Calculated properties

| Crystal | System | Method | Remark | Result |
|---|---|---|---|---|
| slab of Pca2_1 Hf₀.₅Zr₀.₅O₂(111) in contact on both sides with the (111) surface of short-circuited iridium electrodes | 6 cation planes thick, ordered alloy, fcc Ir strained to fit the film, abrupt single-domain model, polarization counted from cubic fluorite, polarized from bottom to top, with one O vacancy just under cation plane 2 from the bottom (by its place in the cubic fluorite), on a site that is fourfold in the bulk, one per 45 Å², neutral cell | RPBE on r2SCAN+rVV10 geometries | not checked against measurements; includes a local reversal of the film's polarization | energy of vacancy formation (uncorrected, O₂ reservoir at 0 K) 3.65 eV |
| slab of Pca2_1 Hf₀.₅Zr₀.₅O₂(111) in contact on both sides with the (111) surface of short-circuited platinum electrodes | 6 cation planes thick, ordered alloy, fcc Pt strained to fit the film, abrupt single-domain model, polarization counted from cubic fluorite, polarized from bottom to top, with one O vacancy just under cation plane 3 from the bottom (by its place in the cubic fluorite), on a site that is fourfold in the bulk, one per 45 Å², neutral cell | RPBE on r2SCAN+rVV10 geometries | not checked against measurements; an electrode reconstructed; includes a local reversal of the film's polarization; includes a change in the film far from the defect; includes a slide or shear of the stack; includes the electrode's rearranging | energy of vacancy formation (uncorrected, O₂ reservoir at 0 K) 3.39 eV |
| ferroelectric o-phase (Pca21) Hf₀.₅Zr₀.₅O₂ (001) layer between two grounded Ru (0001) contacts | 8 cation planes thick, ordered alloy, hcp Ru strained to fit the film, abrupt single-domain model, polarization counted from cubic fluorite, polarized from bottom to top, with one O vacancy in the outermost layer at the top interface, one per 79 Å², neutral cell | r2SCAN+rVV10 | not checked against measurements; the electrode is strained by up to 5.9% | energy of vacancy formation (uncorrected, O₂ reservoir at 0 K) 4.18 eV; Bader electron transfer ΔN (defect → bottom-electrode atoms) 0.03; number of electrons accepted from the defect by the atoms of the top electrode itself, from Bader charge analysis 0.79 |
| a shorted capacitor of polar (Pca21) Hf0.5Zr0.5O2 (111) between Rh(111) electrodes | 6 cation planes thick, ordered alloy, fcc Rh strained to fit the film, abrupt single-domain model, polarization counted from cubic fluorite, polarized from bottom to top, with one O vacancy just above cation plane 4 from the bottom (by its place in the cubic fluorite), on a site that is fourfold in the bulk, one per 45 Å², neutral cell | RPBE on r2SCAN+rVV10 geometries | not checked against measurements | energy of vacancy formation (uncorrected, O₂ reservoir at 0 K) 5.44 eV |